First-principles data

crystal & symmetry & system & theory & remark & calculated min. direct gap [eV] & measured \\
\hline
γ-silicon nitride & - & geometry: r2SCAN & G0W0 from HSE06 & - & 5.80 & band gap = 4.8 eV (c (cubic)) \\
bismuth thiophosphate (BiPS$_{4}$) & Ibca & - & DFT-HSE06 & - & 2.47 & - \\
T′-Nd2CuO4 & I4/mmm & - & r2SCAN0 & 4f levels left out & 4.25 & - \\
Na$_{2}$Zn$_{3}$(SeO$_{3}$)$_{4}$ & C2/c & geometry: r2SCAN & DFT-HSE06 & - & 5.25 & - \\